Computed values

Task: estimate the MACE-MPA-0 (machine-learned potential) result for Ru4CoAl5 (P4/mmm).
Answer: K_0 189 GPa

Task: estimate the hybrid DFT (HSE06) result for KCdCrBr6 (P312) (-1% biaxial strain in the (0001) plane).
Answer: atomic volume 33 Å³ per atom

As measured, Mn2O3 (Ia-3) has a = 9.408 Å (Mn2O3 type, cI80) and a density of 5 g/cm³ (cubic, 298 K).
Task: estimate the DFT (PBEsol) result for Mn2O3 (Ia-3).
Answer: a-axis length 9.375 Å, volumetric mass density 5.091 g/cc and ⟨d_NN⟩ 1.914 Å

Q: What does HSE06+D3 give for C7H4Br2O (P21/m) (biaxial ε_∥ = -1.5%, (010) plane)?
A: The calculated lowest direct bandgap is 3.064 eV, the energy relative to the unstrained structure is 0.802 meV atom⁻¹ and the mean in-plane stress σ_∥ (positive = tensile) is -0.495 GPa.

Task: estimate the PET-MAD-S 1.6 (machine-learned potential) result for LiGe2P3 (Cc).
Answer: K_0 56 GPa

Q: What does DFT (r2SCAN) give for SnSTe (F-43m)?
A: The atomic volume is 29 Å³ per atom.

Q: What does hybrid DFT (HSE06) give for YF3 (Pmmn)?
A: The calculated band-gap energy is 9.2 eV.

Q: What does BEEF-vdW give for WMoS4 (Pmmn) (remark: doubtful: it includes the strain energy of another functional's geometry)?
A: The total energy with respect to the P-6m2 configuration with 0% unlike-atom pairs is -2.249 meV atom⁻¹.